First-principles data

According to DFT (r2SCAN), LiCa2Tl [Fm-3m] has a bulk modulus of 29 GPa.
At the AM05 level, HfTaNb$_2$N$_4$ [#166] (remark: doubtful: it includes the strain energy of another functional's geometry) shows a formation energy of -1.3 eV/atom.
According to PBE+D3(BJ), CdZrO$_2$Br$_2$ [#99] (at 2 GPa) has a change in volume of -5.100 %.
According to DFT (PBEsol), Rb$_2$MnTe$_2$ [#72] (+1.5% shear strain between [001] and [100]) has a net magnetic moment of 1.0 μB/atom.
At the SevenNet-l3i5 (machine-learned potential) level, NbZrSi$_2$O$_8$ [#119] (remark: without LO-TO splitting) shows a highest zone-center phonon frequency of 1011 cm-1.
According to DFT (r2SCAN), Sr$_2$HfSnO$_6$ [#225] (at 6 GPa) has a volume of 13 Å³/atom.
At the optB88-vdW level, Zr2HfTaGe4 [Pmmm] (-0.5% biaxial strain in the (010) plane) shows a density of states within about 0.2 eV of the Fermi level of 0.438 states/eV per atom.
At the SevenNet-0 (machine-learned potential) level, Cs$_3$MgBr$_5$ [#140] shows an elastic constant C44 of 4.84 GPa, a Poisson's ratio (Hill average) of 0.301, a longitudinal speed of sound in a polycrystal of 1.926 km/s, a transverse speed of sound in a polycrystal of 1.028 km/s and an elastic Debye temperature of 97.84 K.